Calculated properties

According to ωB97X-D3(BJ), the gas-phase reaction between WOF4 and HBr yielding the addition product W(OH)BrF4 has a change in entropy from reactants to products at 298 K and 1 bar of -126.4 J/(mol K) and a ΣZPE(products) − ΣZPE(reactants) of 11.6 kJ mol⁻¹.

At the ωB97X-D3(BJ) level, the gas-phase reaction Cu(acac) + SiH4 → CuH(SiH3)(acac) (acac: acetylacetonate) (remark: a species has a lower, rearranged form; a species is a high-lying triplet, not what would really form) shows a change in entropy from reactants to products at 298 K and 1 bar of -99.5 J/(mol K) and a ΣZPE(products) − ΣZPE(reactants) of -4.0 kJ mol⁻¹.

At the ωB97X-D3(BJ) level, the gas-phase ligand-exchange reaction Sc(N(CH3)2)3 + Si2H6 → ScH(N(CH3)2)2 + CH3N(CH3)SiH2SiH3 shows a change in entropy from reactants to products at 298 K and 1 bar of 25.8 J/(mol K) and a ΣZPE(products) − ΣZPE(reactants) of -1.5 kJ mol⁻¹.

According to PBE0-D3(BJ), the gas-phase reaction Mn(CF3)(CO)5 → Mn(CF3)(CO)4 + CO (remark: this method missed its lab check) has a ΔS(298 K, 1 bar) for the reaction of 161 J/(mol K).